Simulation summary

Crystal & Case & Theory & Shortest Cl–Nb separation, defect charge +1 [Å] & Cl off-site displacement, q = +1 [Å] & Shortest Cl–Nb separation, defect charge 0 [Å] & Cl off-site displacement, q = 0 [Å] \\
\hline
B-Nb$_2$O$_5$ & substitutional Cl impurity at the O site ($\mathrm{Cl_{O}}$), on the 8f site with 2 Nb neighbours at a mean 1.94 Å & hybrid DFT (HSE06) & 2.37 & 0.53 & 2.35 & 0.61 \\